Simulation summary

According to DFT-r2SCAN, Au₃Pd₄Ti in I4/mmm has a lattice parameter along the a axis of 4.035 Å and a cell parameter along the c axis of 15.57 Å. According to DFT-r2SCAN, Ni substituting for Pt (site 3 of 3) in Pt5P2 in C2/c (10% Ni) has a lattice parameter along the a axis of 10.80 Å, a unit-cell parameter b of 5.394 Å, a cell parameter along the c axis of 7.376 Å, a mean distance between the dopant and its 10 nearest neighbours of 2.670 Å and a lattice volume change on a per-atom basis of -2.130 %. According to DFT-HSE06, Hg₂SnCs₂Te₄ in C2/m has a lattice parameter along the a axis of 17.40 Å, a unit-cell parameter b of 4.737 Å, a cell parameter along the c axis of 8.947 Å, a mass density of 6.155 g/cm^3, an avg. NN distance r_NN of 3.100 Å and a ∠(a, c) of the conventional cell of 108.5 °. At the DFT-r2SCAN level, Cd replacing Fe in AlFeLa₂O₆ in I4/m (site fraction 1/4) (remark: not the ground state) shows a lattice parameter along the a axis of 5.490 Å, a cell parameter along the c axis of 7.808 Å, a mean distance between the dopant and its 6 nearest neighbours of 2.173 Å and a lattice volume change on a per-atom basis of 2.192 %.